Computed values

rupture of the Si–N bond of Si(NH₂)₃-N(SiH₃)₂ (a molecular model of silicon nitride) by the OH⁻ anion together with the N(CH₃)₄⁺ cation in water, associative reaction path, 1 M etchant as a preformed complex, 3 added explicit waters; r²SCAN-D4/SMD//B3LYP-D4 (remark: this method missed its lab check; the change with temperature is unreliable; ωB97M-V's Si-N barriers are far below those from measured etch rates); log₁₀(k_TST/s⁻¹) per bond (80 °C, [preassociated etchant] = 1 M): 3.4
rupture of the Si–N linkage upon H₂F₃⁻ attack on Si(NHSiH₃)₂(OH)–NHSiH₃ (a molecular model of silicon nitride) in aqueous media, 3 additional explicit H₂O, etchant at 1 mol L⁻¹, associative reaction path; ωB97M-V/C-PCM//B3LYP-D4 (remark: this method missed its lab check; the change with temperature is unreliable; ωB97M-V's Si-N barriers are far below those from measured etch rates); log10 of the pseudo-first-order Eyring rate constant per bond in s⁻¹ at 80 °C and 1 mol/L etchant: 2.7
reaction SiH₂(SiH₃)-SiH₃ + F⁻ (Si-Si cleavage, aqueous, Si cluster model), 1 further explicit water, etchant at 1 mol/L, associative path; LC-ωPBE-D3(BJ)/SMD//B3LYP-D4 (remark: this method missed its lab check; the change with temperature is unreliable; rough, as its top isn't a saddle; with so few waters the separated reactants lie too high, so the etchant seems too reactive); log10 of the pseudo-first-order Eyring rate constant per bond in s⁻¹ at 80 °C and 1 mol/L etchant: -0.4
reaction in water in which H₂SO₅ oxidizes the Si–C bond of Si(OH)₃-CH₃ (a molecular model of an organosilicate low-k material), 3 additional explicit water molecules, 1 M preassociated etchant, stepwise oxidation; ωB97M-V/C-PCM//B3LYP-D4 (remark: this method missed its lab check; the change with temperature is unreliable; probably too high, as this functional overestimates saddles with a long O-O bond); log₁₀(k_TST/s⁻¹) per bond (80 °C, [preassociated etchant] = 1 M): -13.6; log₁₀(k_TST/s⁻¹) per bond (130 °C, [preassociated etchant] = 1 M): -11.6
the aqueous cleavage of the Si-N bond of Si(NH2)2(OH)-NHSiH3 (a cluster model of silicon nitride) by HF, 3 further explicit waters, etchant at 1 mol/L, associative path; PBE0-D3(BJ)/SMD//B3LYP-D4 (remark: this method missed its lab check; the change with temperature is unreliable; probably overstates the barrier, as another protonated group would leave first; ωB97M-V's Si-N barriers are far below those from measured etch rates); log10 of the pseudo-first-order Eyring rate constant per bond in s⁻¹ at 80 °C and 1 mol/L etchant: 5.7
aqueous cleavage of the Si-O bond of Si(OH)3-OSiH3 (a cluster model of SiO2) by water (helped by acetic acid), 3 additional explicit H₂O, etchant at 1 mol L⁻¹, associative reaction path; LC-ωPBE-D3(BJ)/SMD//B3LYP-D4 (remark: this method missed its lab check; the change with temperature is unreliable); log10 of the pseudo-first-order Eyring rate constant per bond in s⁻¹ at 80 °C and 1 mol/L etchant: -0.3
the aqueous cleavage of the Si-F bond of Si(SiH3)3-F (a cluster model of silicon after a halogen's etch) by NH3, 3 further explicit waters, etchant at 1 mol/L, associative path; LC-ωPBE-D3(BJ)/SMD//B3LYP-D4 (remark: this method missed its lab check; the change with temperature is unreliable); log10 of the pseudo-first-order Eyring rate constant per bond in s⁻¹ at 80 °C and 1 mol/L etchant: 0.4
Si–N bond cleavage by HF together with H₃O⁺ in the silicon nitride cluster model Si(NH₂)₂(OH)-NHSiH₃ in aqueous solution, associative reaction path, 1 M etchant as a preformed complex, 3 added explicit waters; DLPNO-CCSD(T)/CBS//B3LYP-D4 plus ωB97M-V/SMD solvation (remark: this method missed its lab check; the change with temperature is unreliable; probably overstates the barrier, as another protonated group would leave first; ωB97M-V's Si-N barriers are far below those from measured etch rates); log₁₀(k_TST/s⁻¹) per bond (80 °C, [preassociated etchant] = 1 M): 6.3
HF-mediated Si–N bond scission in the SiBN model cluster Si(OH)₃-NHBH₂ in water, 3 additional explicit H₂O, etchant at 1 mol L⁻¹, associative reaction path; r²SCAN-D4/SMD//B3LYP-D4 (remark: this method missed its lab check; the change with temperature is unreliable; ωB97M-V's Si-N barriers are far below those from measured etch rates); log10 of the pseudo-first-order Eyring rate constant per bond in s⁻¹ at 80 °C and 1 mol/L etchant: 2.3
aqueous cleavage of the Ga-O bond of [Ga(OH)3-OSi(OH)3]⁻ (a cluster model of a silicate of Ga) by acid hydrolysis with H3O⁺, hydrolytic pathway, 1 M etchant, 3 added explicit waters; PBE0-D3(BJ)/SMD//B3LYP-D4 (remark: this method missed its lab check; the change with temperature is unreliable; the metal has fewer neighbors than in many solids, so may react far more easily than its film; the metal may hold too few waters; ωB97M-V's barriers on metals are below measured ones; forms with a further bridge, which can be much lower, were left out); log10 of the pseudo-first-order Eyring rate constant per bond in s⁻¹ at 80 °C and 1 mol/L etchant: 7.5; log10 of the pseudo-first-order Eyring rate constant per bond in s⁻¹ at 160 °C and 1 mol/L etchant: 8.5
aqueous oxidation of the Si-H bond of Si(OSiH3)(SiH3)2-H (a cluster model of silicon's native oxide) by peracetic acid, extra explicit H2O: 3, etchant: 1 mol/L, reaction type: multistep oxidation; ωB97M-V/C-PCM//B3LYP-D4 (remark: this method missed its lab check; the change with temperature is unreliable); log10 of the pseudo-first-order Eyring rate constant per bond in s⁻¹ at 80 °C and 1 mol/L etchant: -6.3
aqueous cleavage of the Ti-N bond of Ti(OH)3-NHTi(OH)3 (a cluster model of the oxidised surface of a nitride of Ti) by NH2OH (by its O), extra explicit waters: 3, etchant: 1 M, path: new group binds to the metal first; PBE0-D3(BJ)/SMD//B3LYP-D4 (remark: this method missed its lab check; the change with temperature is unreliable; rough, as its top isn't a saddle; the metal has fewer neighbors than in many solids, so may react far more easily than its film; the metal may hold too few waters; ωB97M-V's barriers on metals are below measured ones; forms with a further bridge, which can be much lower, were left out); log10 of the pseudo-first-order Eyring rate constant per bond in s⁻¹ at 80 °C and 1 mol/L etchant: 7.7